| compound | space group | case | experiment | method | remark | result |
|---|---|---|---|---|---|---|
| Sr2Pd4CuGe3 | P-4m2 | neutral Pd vacancy (site 2 of 3), 30-atom cell | - | DFT (PBEsol) | doubtful: it relaxed to a cell whose proportions differ from the given one's by over 8% | density of states within about 0.4 eV of the Fermi energy 0.516 states/eV per atom |
| NiO2F | C222_1 | neutral O interstitial, 32 atoms per supercell | - | DFT (PBEsol) | doubtful | density of states within about 0.4 eV of the Fermi energy 0.394 states/eV per atom; spin polarization near the Fermi level -0.51 %; net spin magnetisation per cell 0.420 μ_B; maximum spin magnetic moment on a single atom 0.812 μ_B |
| Sc-Ni-Sn compound ScNiSn | P-62m | - | - | DFT (r2SCAN) | - | density of states within about 0.4 eV of the Fermi energy 0.367 states/eV per atom |
| L12 FePd3 | - | substitutional Ta on the Pd site, 1/24 substitution | - | rev-vdW-DF2 | - | maximum spin magnetic moment on a single atom 3.165 μ_B |
| zinc molybdate (ZnMoO4) | P2/c | substitutional Ag on the Zn site, 1/4 substitution | undoped ZnMoO4 (wolframite, P2/c): band gap 3.22 eV | PBE0-1/3 | doubtful: this method may have relaxed the cell to another structure than the given one | calculated largest energy gap near the Fermi level 3.130 eV; calculated energy gap between occupied and unoccupied states 3.130 eV |
| Ga7As5Sb2 | Cm | Si substituting for Sb (site 1 of 2), 1 in 6 | - | PET-OMat-S+D3(BJ) (machine-learned potential) | - | substitutional energy 0.33 eV |
| Pb3Sn2Se4Te | Cm | neutral Pb vacancy (site 3 of 3), 30-atom cell, from the pure elements | - | hybrid DFT (HSE06) | doubtful: it includes the strain energy of another functional's geometry | E_f 1.83 eV |
| Fe-Pt-Ni compound Fe2Pt3Ni | P4/mmm | (1 1 0) facet, 3.8 Å slab | - | PET-OMat-S (machine-learned potential) | - | surface energy γ 2.12 J m-2 |